{"formula": "ZB GaAs", "case": "S-Te pair (S_As–Te_As)", "xc": "hybrid DFT (HSE06)", "remark": "the host may rearrange around S_As–Te_As(0)", "binding energy (positive if they attract) (S_As(+1) + Te_As(+1) + 2 e⁻ → S_As–Te_As(0)) [eV]": 0.03}
{"formula": "delafossite AgScO2", "sg": "No. 166", "case": "Ag on the Sc site (Ag_Sc)", "xc": "r2SCAN with HSE06 band edges", "transition level above valence band (-1/-2) [eV]": 1.94, "transition level below conduction band (-1/-2) [eV]": 1.57}
{"formula": "YAB (YAl3(BO3)4)", "sg": "R32", "case": "Zr on Y's site", "xc": "hybrid DFT (HSE06)", "transition level above valence band (+1/0) [eV]": 4.60, "transition level below conduction band (+1/0) [eV]": 2.76, "transition level above valence band (0/-1) [eV]": 6.48, "transition level below conduction band (0/-1) [eV]": 0.89, "transition level above valence band (-1/-2) [eV]": 6.48, "transition level below conduction band (-1/-2) [eV]": 0.89}
{"formula": "LaCo6Si4", "sg": "No. 187", "case": "(10-10) surface, a half-occupied layer of La termination above Co and, on the other side, a half-occupied layer of La termination above 2 Co", "xc": "DFT (r2SCAN)", "mean surface energy [J/m²]": 2.02, "mean tensile surface stress averaged over directions [N/m]": 1.6}